DFT results

DFT-r2SCAN run on In-Zn-O in the amorphous phase (In:Zn at. ratio 1:1), Zn atom (with a share of the trapped electrons; neighbours O at 1.95 and 1.96 Å; nearest metal Zn at 2.59 Å; 1.35 Å from the defect) at an O vacancy (charge 0; the missing O was bonded to 1 In and 3 Zn; nearest metals Zn at 1.4 Å, Zn at 1.8 Å, Zn at 1.9 Å, In at 2.3 Å and Zn at 3.0 Å) (remark: a learned potential made the glass) finished: gain ΔNs in sphere-integrated s-state occupation, referenced to the same atom in the defect-free system = 0.12
harmonic transition-state theory on rev-vdW-DF2 run on CH₃C(C)CH₃* dissociation to CH₃C(C)CH₂* + H* on the (110) face of the γ phase of TiAl, Al-terminated (remark: this method missed its lab check on barriers) finished: log10 kf(200 °C) in s⁻¹ = 2.3, log10 kf(300 °C) in s⁻¹ = 4.2, log10 kf(400 °C) in s⁻¹ = 5.5, log10 of the reverse reaction rate per site in s⁻¹ at unit coverages and 300 °C = 2.4
LC-ωPBE-D3(BJ)/SMD//B3LYP-D4 run on H₃PO₄-induced splitting of the Si–N bond in a water-solvated silicon nitride cluster (Si(NH₂)F₂-NHSiH₃), 3 additional explicit water molecules, 1 M etchant, associative mechanism (remark: this method missed its lab check) finished: relative free energy ΔG of the Si–N bond-breaking transition state TS5 at 25 °C (separated reactants taken as zero) = -28.7 kJ/mol, ΔG of the product complex vs. separated reactants (25 °C) = -67.5 kJ/mol
DD-PBE0 run on interstitial H2O (molecular or as 2 OH) in amorphous InGaZnO₄ quenched at 270 K/ps, at a site beside a void where it rests at charge 0 as two hydroxyls, with O bonded to Ga at 1.91 Å, In at 2.22 Å, Zn at 2.35 Å, and O bonded to Zn at 2.00 Å, Zn at 2.06 Å, In at 2.25 Å (remark: a learned potential made the glass; not checked against measurements, and a related check on crystals missed; one site in one model; includes a lasting rearrangement of the glass) finished: energy of the hydroxyl pair with respect to the undissociated molecule = -1.11 eV
HSE06 (partly with r²SCAN force constants) + T-matrix and Boltzmann transport run on zincblende boron phosphide [F4̄3m, no. 216], Ru_{B}, charge state +1, free-carrier scattering neglected, defect concentration 1 × 10²⁰ cm⁻³ (remark: the same calculation in r2SCAN missed its lab check on dopants that give free carriers; from a small supercell, whose images affect the defect strongly) finished: lattice thermal conductivity κL at 300 K for a boundary mean free path of 20 nm = 27.7 W m-1 K-1, lattice thermal conductivity κL at 300 K for a boundary mean free path of 100 nm = 61.7 W m-1 K-1, lattice thermal conductivity κL at 300 K for a boundary mean free path of 1000 nm = 99.6 W m-1 K-1
transition-state theory on rev-vdW-DF2//r²SCAN+rVV10 run on bare ruthenium(0001), RuO4 adsorbed on a full inhibitor layer of trichloro(propyl)silane (bound by Si(nPr)Cl3 → SiC3H7Cl* + 2 Cl*; 1.3 per nm²), less one molecule per cell,, 1.57 nm² surface unit cell, gas-phase pressure of 10 Pa (remark: not checked against measurements; with estimated vibrations) finished: log₁₀ of the equilibrium fractional surface coverage of the undissociated molecule at 250 °C, reactions excluded = 0.0
DFT (LDA) run on Si:Hf₀.₅Zr₀.₅O₂ in the antipolar Pbca phase, 9.38 cation% Si, unstressed, disorder represented by a single Zr₁₅Hf₁₄Si₃O₆₄ quasirandom cell (remark: not checked against measurements) finished: smallest of the three pseudocubic lattice parameters = 4.942 Å, intermediate pseudo-cubic cell parameter = 5.020 Å, long-axis lattice parameter of the pseudocubic cell = 5.138 Å
RPBE-D3//r²SCAN+rVV10 run on adsorbed COS on amorphous Al₂O₃ at an OH coverage of 7.2 groups per nm², molecularly adsorbed at 0.90 per nm² (remark: not checked against measurements; one small patch, and a learned potential made the glass; the surface is metastable, as it has a lower form) finished: adsorption energy, defined as E(adsorbate/surface) − E(surface) − E(free adsorbate) = -0.40 eV
r²SCAN+rVV10 run on a-CaMgSi₂O₆, reaction Si-O + H2O → Si-OH + H-O of one molecule with one Si-O bond, at one 1.61 Å bond of the attacked SiO4 unit, selected for low transition-state energy, the leaving O bound to 1 Si and 3 Ca at 94°, 105° and 136° from the bond (remark: a learned potential made the glass; other bonds change too; the highest of 2 saddles; the attacked bond doesn't fully break) finished: ZPE correction to the barrier measured from the separated reactants (free gas and empty glass) = 0.11 eV
rev-vdW-DF2//r²SCAN+rVV10 run on Al(110) slab, initially bare, with Br surface coverage of 6.7 atoms per square nanometre, reaction HBr(g) → Br(surface) + 1/2 H2(g), 0.90 nm² slab cell (remark: r2SCAN+rVV10 missed its lab check) finished: average reaction energy from zero to this coverage = -1.52 eV
DFT-r2SCAN run on Au [Fm-3m], Nb on Au's site at the coherent twin boundary on (111) (remark: this method missed its lab check) finished: change in fault energy per 1% of sites, estimated for a dilute random solid solution = 2.9 mJ/m²
B3LYP-D4/C-PCM run on intermediate in the aqueous cleavage of the Si-C bond of Si(OH)3-CH2SiH3 (a cluster model of SiC or SiCO) by F⁻, 1 further explicit water, etchant at 1 mol/L, associative path; at this point: adduct finished: interatomic distance r(Si-C) for the bond to the departing group = 1.885 Å, Si–F bond distance (new bond) = 1.800 Å, angle subtended at the central atom by the added group and the leaving group = 90 degrees